| Compound | Symmetry | Method | Remark | Result |
|---|---|---|---|---|
| C14H19NO2 | P21 | r2SCAN + spin-orbit coupling | - | magnitude of the valence-band spin splitting 1 meV; magnitude of the conduction-band spin splitting 0.00 meV |
| RbGdMo2O8 | P-3m1 | r2SCAN | - | effective density of states in the valence band at 300 K 1.2e+21 per cm³; energy separation to the next valence band of the same spin 0.00 eV; splitting between the highest spin-up and highest spin-down valence states 0.00 eV |
| GaPd2Sc | P63/mmc | r2SCAN | - | width of the energy range where the principal components of Re ε differ in sign 0.00 eV; average imaginary part of the interband relative permittivity (800–2500 nm) 27 |
| MgYSi | Pnma | r2SCAN | - | distance between the nearest magnesium and silicon atoms 2.72 Å; distance between the nearest yttrium and silicon atoms 3.00 Å |
| Cs2KMgF6 | Fm-3m | HSE06 | - | theoretical bandgap 0.63 eV |
| Ta2BiO6F | Imma | r2SCAN | - | hydrostatic pressure coefficient of the energy gap 21.1 meV/GPa; theoretical derivative of the band gap with respect to ln V -3.03 eV; theoretical V(∂E_g^dir/∂V) -2.82 eV; hydrostatic bulk modulus 144 GPa |
| Dy3NSe3 | Pnma | r2SCAN | 4f levels left out | hydrostatic pressure coefficient of the energy gap -59.5 meV/GPa; theoretical derivative of the band gap with respect to ln V 3.85 eV; theoretical V(∂E_g^dir/∂V) 3.85 eV; hydrostatic bulk modulus 64.7 GPa |
| ZnFeLa2C | P4/mmm | r2SCAN | - | Zn 3d orbital occupancy per atom 9.9; mean energy of the filled zinc 3d states measured from the Fermi level -7.25 eV; C 2p orbital occupancy per atom 3.4; mean energy of the filled carbon 2p states measured from the Fermi level -2.59 eV |
| MgSr2S3 | Pnma | r2SCAN | - | mean Bader effective charge Q_B of Sr 1.55 e; mean Bader effective charge Q_B of Mg 1.67 e; mean Bader effective charge Q_B of S -1.59 e |
| VO3H | P21/m | r2SCAN + spin-orbit coupling | - | magnitude of the valence-band spin splitting 0.00 meV; α (VB spin splitting) 0.00 eV Å; magnitude of the conduction-band spin splitting 0.00 meV; spin-splitting coefficient α_CB 0.00 eV Å |
| ordered LaCu2In0.5Ga1.5 | P-4m2 | r2SCAN | - | stiffness matrix element C11 154 GPa; stiffness matrix element C12 40.9 GPa; stiffness matrix element C13 71.8 GPa; stiffness matrix element C33 128 GPa; stiffness matrix element C44 38.5 GPa; stiffness matrix element C66 31.1 GPa |
| ordered Mg0.5Hg0.5Se | P3m1 | r2SCAN+rVV10 | - | effective mass of electrons 0.09 m_0 |
| Fe4ScSb12 | Im-3 | r2SCAN | - | highest spin moment in any atom-centred sphere 1.39 μ_B; energy of the most stable non-altermagnetic spin configuration with respect to the most stable altermagnetic one -7.4 meV per magnetic atom |
| NbSrTlS4 | P21/m | r2SCAN+rVV10 shifted to the HSE06 gap | - | real part of the refractive index for E ∥ b at 589 nm 2.58; refractive index along the c axis at 589 nm 2.58; n(589 nm) for E ⊥ bc 2.60 |
| RbNaReBr6 | P-31c | HSE06 | - | theoretical bandgap 2.93 eV |
| TaTl2Cl4F2 | C2/m | r2SCAN+rVV10 | - | mean Bader basin volume V_Bader of Tl 29.0 Å³; mean Bader basin volume V_Bader of Ta 11.5 Å³; mean Bader basin volume V_Bader of Cl 28.2 Å³; mean Bader basin volume V_Bader of F 16.2 Å³ |
| Si2Se3S | Cm | r2SCAN+rVV10 | - | effective mass of electrons 0.78 m_0 |
| Ce3Pd5Si | Imma | r2SCAN | - | net magnetization 0.32 μ_B/atom |
| ordered SnAs0.5P0.5 | R3m | r2SCAN+rVV10 | - | volume per atom 31.6 Å^3/atom |
| YRuSn | P4/nmm | r2SCAN | - | N(E_F) with SOC 0.65 per eV per atom |
| LaCu2ZnAl | I-4m2 | r2SCAN | elastically unstable | ρ 6.47 g/cm3 |
| Zn4TaTi | F-43m | r2SCAN | With all its spins parallel, the crystal lies 23 meV per spin above this order in r2SCAN, which is far more than in the model. So its spins don't follow the model, and none of these values can be relied on | site-averaged Ti spin moment (incl. induced contributions) 0.99 μ_B; site-averaged Ta spin moment (incl. induced contributions) 0.74 μ_B |
| TiNaRb2Cl6 | Immm | r2SCAN+U+rVV10 shifted to the HSE06 gap | - | refractive index n (λ → ∞) 1.71; electronic dielectric constant 2.93; real part of the complex refractive index at 589 nm 1.74; threshold energy for direct absorption of 1 per micrometer 2.89 eV; theoretical absorption edge offset above E_g 0.32 eV; threshold energy for direct absorption of 10 per micrometer 4.84 eV |
| ZnCu2Rb3F9 | C2 | r2SCAN+U | - | Rb 4p orbital occupancy per atom 6.0; DOS-weighted average of E − E_VBM over occupied Rb 4p states -7.69 eV; Cu 3d orbital occupancy per atom 9.1; DOS-weighted average of E − E_VBM over occupied Cu 3d states -2.94 eV; Zn 3d orbital occupancy per atom 10; DOS-weighted average of E − E_VBM over occupied Zn 3d states -3.54 eV |
| PdMgEr | P-62m | r2SCAN | - | wavelength of the reflectance dip 390 nm; R_min at the reflectivity dip 38 % |
| GaSr4Ge3 | Pmm2 | r2SCAN | - | unscreened intraband plasma energy 2.23 eV; minimum Drude plasma frequency over polarization directions 0.51 eV; lowest plasmon energy ħω_pl 11.86 eV; absorptance averaged over the solar spectrum in the opaque limit 60 %; luminous transmittance of a 10 nm thick film 30 %; width of the energy range where the principal components of Re ε differ in sign 0.37 eV |
| BiGaO4 | Cmmm | r2SCAN | - | distance between the nearest gallium and oxygen atoms 1.97 Å; distance between the nearest bismuth and oxygen atoms 2.07 Å |
| Ag2BaSi2 | P4/nmm | r2SCAN | - | Ba 5d partial density of states at the Fermi level per eV per Ba atom 0.44; Ag 4d partial density of states at the Fermi level per eV per Ag atom 0.10; Si 3p partial density of states at the Fermi level per eV per Si atom 0.60 |
| Ni8Hf3Mg | R3m | r2SCAN | - | L* (CIELAB colour) 83; a* value 1; CIELAB b* (+ yellow, − blue) 5; CIELAB chroma C* 5 |
| Rh2MgSi | Fm-3m | r2SCAN | - | optical dielectric constant (real part, 633 nm) 2.5; Im(ε) at 633 nm 15 |
| Ta3In2Cl9 | C2/m | r2SCAN+rVV10 | - | modulus of rigidity 7.6 GPa; Young's modulus 20.3 GPa; Poisson coefficient 0.34; ρ 5.24 g/cm3; hydrostatic bulk modulus 20.6 GPa; universal anisotropy 3.4 |
| Sn3PtCa4 | Pmm2 | r2SCAN | - | Ca 3d partial density of states at the Fermi level per eV per Ca atom 0.42; Pt 5d partial density of states at the Fermi level per eV per Pt atom 0.30; Sn 5s partial density of states at the Fermi level per eV per Sn atom 0.026; Sn 5p partial density of states at the Fermi level per eV per Sn atom 0.49 |